Computed values

According to r2SCAN meta-GGA, C18H14Cl2PdS2 (space group P-1) has a r2SCAN E_g w/o SOC of 2.24 eV.
According to r2SCAN meta-GGA, C8H9BrO2 (space group Pnma) has a r2SCAN E_g w/o SOC of 3.74 eV.
At the r2SCAN meta-GGA level, LiPPb (space group R-3m, No. 166) shows a r2SCAN E_g w/o SOC of 0.29 eV.
According to r2SCAN meta-GGA, Br6KSn2Tl (space group R3, No. 146) has a r2SCAN E_g w/o SOC of 2.86 eV.